Computed values

- RuIr (P4/mmm), neutral point defect Ru_Ir, supercell of 32 atoms, under ruthenium-rich conditions: PET-MAD-S 1.6 (machine-learned potential) defect formation enthalpy ΔHf 0.15 eV
- LaNiSi2 (Cmcm), (001) surface, d_slab = 6.2 Å: PBE work function Φ 3.75 eV